Calculated properties

SnVAs2 [C2/m, #12]
functional: r2SCAN+rVV10
density: 7.06 g/cm³
energy above competing phases: 82 meV/atom
cohesive energy: 3.93 eV/atom
states at Fermi level: 0.26 per eV per atom

MoSr2BaSe6 [P2, #3]
functional: r2SCAN meta-GGA
density: 4.92 g/cm³
energy above competing phases: 100 meV/atom
cohesive energy: 4.20 eV/atom

CuNiV2 [I4/mmm, #139]
functional: r2SCAN meta-GGA
density: 7.70 g/cm³
energy above competing phases: 107 meV/atom
cohesive energy: 4.50 eV/atom
states at Fermi level: 0.85 per eV per atom

Bi (bismuth) [P-3m1, #164]
functional: r2SCAN+rVV10
density: 9.12 g/cm³
energy above competing phases: 61 meV/atom
cohesive energy: 2.49 eV/atom
states at Fermi level: 0.19 per eV per atom
observed: Bi (R-3m): cohesive energy = 209.6 kJ/mol, or 2.172 eV per atom (sublimation enthalpy at 298 K); Bi (phase not stated): density = 9.8 g/cm³ (solid phase)

SnSe3 [C2]
functional: r2SCAN+rVV10
density: 5.18 g/cm³
energy above competing phases: 17 meV/atom
cohesive energy: 3.21 eV/atom

MoLuGe [P4/nmm, #129]
functional: r2SCAN meta-GGA
density: 10.10 g/cm³
energy above competing phases: 66 meV/atom
cohesive energy: 5.14 eV/atom
states at Fermi level: 0.56 per eV per atom

AuCuFe2P2 [Cm, #8]
functional: r2SCAN+rVV10
density: 9.51 g/cm³
energy above competing phases: 142 meV/atom
cohesive energy: 4.34 eV/atom
states at Fermi level: 0.30 per eV per atom

GeTaS4 [C2/m, #12]
functional: r2SCAN+rVV10
density: 4.59 g/cm³
energy above competing phases: 79 meV/atom
cohesive energy: 4.84 eV/atom

Sn3O5Te [P2/m, #10]
functional: r2SCAN+rVV10
density: 6.66 g/cm³
energy above competing phases: 39 meV/atom
cohesive energy: 4.64 eV/atom
states at Fermi level: 0.07 per eV per atom

Ta5N3 [C2/c, #15]
functional: r2SCAN meta-GGA
density: 15.54 g/cm³
energy above competing phases: 78 meV/atom
cohesive energy: 7.81 eV/atom
states at Fermi level: 0.39 per eV per atom

V2Ba2Se5 [P-1, #2]
functional: r2SCAN meta-GGA
density: 5.09 g/cm³
energy above competing phases: 62 meV/atom
cohesive energy: 4.45 eV/atom
states at Fermi level: 0.16 per eV per atom

YNbO3 [I4/mmm]
functional: r2SCAN meta-GGA
density: 6.28 g/cm³
energy above competing phases: 234 meV/atom
cohesive energy: 6.87 eV/atom
states at Fermi level: 0.08 per eV per atom

Sc2OsCd [P4/mmm]
functional: r2SCAN+rVV10
density: 8.59 g/cm³
energy above competing phases: -52 meV/atom
cohesive energy: 5.07 eV/atom
states at Fermi level: 0.47 per eV per atom

CuMoCa2 [Pmma, #51]
functional: r2SCAN meta-GGA
density: 3.99 g/cm³
energy above competing phases: 395 meV/atom
cohesive energy: 3.09 eV/atom
states at Fermi level: 0.54 per eV per atom

SnNiY2Se6 [P1, #1]
functional: r2SCAN+rVV10
density: 5.36 g/cm³
energy above competing phases: 53 meV/atom
cohesive energy: 4.58 eV/atom
states at Fermi level: 0.23 per eV per atom

RhVGe [Pnma, #62]
functional: r2SCAN meta-GGA
density: 8.59 g/cm³
energy above competing phases: -15 meV/atom
cohesive energy: 5.19 eV/atom
states at Fermi level: 0.77 per eV per atom

Fe4NaN4 [P1, #1]
functional: r2SCAN meta-GGA
density: 4.89 g/cm³
energy above competing phases: 20 meV/atom
cohesive energy: 4.48 eV/atom

MnTi2Sc [Cmcm, #63]
functional: r2SCAN meta-GGA
density: 4.38 g/cm³
energy above competing phases: 64 meV/atom
cohesive energy: 4.15 eV/atom
states at Fermi level: 1.24 per eV per atom

CuCsTeS3 [P2_13, #198]
functional: r2SCAN+rVV10
density: 3.81 g/cm³
energy above competing phases: 53 meV/atom
cohesive energy: 3.28 eV/atom

ScLiTe2 [P-3m1, #164]
functional: r2SCAN+rVV10
density: 4.99 g/cm³
energy above competing phases: -52 meV/atom
cohesive energy: 4.11 eV/atom

Cu2Sr3O4 [C2/m, #12]
functional: r2SCAN meta-GGA
density: 5.37 g/cm³
energy above competing phases: 155 meV/atom
cohesive energy: 4.78 eV/atom
states at Fermi level: 0.02 per eV per atom

WMg3P4 [Pca2_1, #29]
functional: r2SCAN+rVV10
density: 4.55 g/cm³
cohesive energy: 4.02 eV/atom

TaInN [Pmc2_1, #26]
functional: r2SCAN meta-GGA
density: 10.54 g/cm³
cohesive energy: 5.90 eV/atom
states at Fermi level: 0.22 per eV per atom

Hf(CO3)2 [Pa-3]
functional: r2SCAN meta-GGA
density: 4.05 g/cm³
energy above competing phases: 5 meV/atom
cohesive energy: 6.47 eV/atom

Be6SiC4 [P-4m2, #115]
functional: r2SCAN meta-GGA
density: 2.67 g/cm³
energy above competing phases: 100 meV/atom
cohesive energy: 5.46 eV/atom

RhCa2Si [P2_1/c, #14]
functional: r2SCAN meta-GGA
density: 3.80 g/cm³
energy above competing phases: 52 meV/atom
cohesive energy: 4.22 eV/atom
states at Fermi level: 0.47 per eV per atom

orthorhombic cobalt ditelluride [Pnnm, #58]
functional: r2SCAN meta-GGA
density: 7.77 g/cm³
cohesive energy: 3.26 eV/atom
states at Fermi level: 0.254 per eV per atom
observed: density = 8 g/cm³ (marcasite, from X-ray cell), cohesive energy = 3.1 eV per atom (marcasite, atomization enthalpy at 298 K, emf cell)

Al2Mg2Se5 [P-3m1, #164]
functional: r2SCAN+rVV10
density: 3.97 g/cm³
energy above competing phases: 17 meV/atom
cohesive energy: 3.94 eV/atom

TiCrAl2Cu6O10 [Cm, #8]
functional: r2SCAN+U
density: 5.36 g/cm³

In3Ti4B2 [Pmmm, #47]
functional: r2SCAN meta-GGA
density: 6.52 g/cm³
energy above competing phases: 71 meV/atom
cohesive energy: 4.75 eV/atom
states at Fermi level: 0.36 per eV per atom

RuBiAgO4 [P1, #1]
functional: r2SCAN+rVV10
density: 8.63 g/cm³
energy above competing phases: 44 meV/atom
cohesive energy: 4.44 eV/atom
states at Fermi level: 0.10 per eV per atom

V6ZrO8 [I-42m, #121]
functional: r2SCAN+U
density: 5.32 g/cm³
energy above competing phases: 87 meV/atom